Computed values

At the PBEsol + a wind-force scattering model level, a single Al self-diffusion hop by the vacancy mechanism in ScAl3 (No. 221) (hop length 2.89 Å, hop vector (0.5, 0.5, 0) in units of the lattice vectors a, b, c) (remark: the same calculation in r2SCAN missed its lab check; its sign is often wrong in transition metals) shows an electromigration wind-force coefficient K, Z*_wind × ρ, with j parallel to the jump vector (negative = force in the direction of electron flow) of -89 μΩ-cm.

At the LAK + a wind-force scattering model level, the jump of one host Si atom into a neighboring Si vacancy in NbSi2 (P6222) (2.84 Å jump with fractional vector 0.32, -0.37, 0) (remark: the same calculation in r2SCAN missed its lab check; the calculated sign isn't robust; its sign is often wrong in transition metals) shows an electromigration wind-force coefficient K, Z*_wind × ρ, with j parallel to the jump vector (negative = force in the direction of electron flow) of -27 μΩ-cm.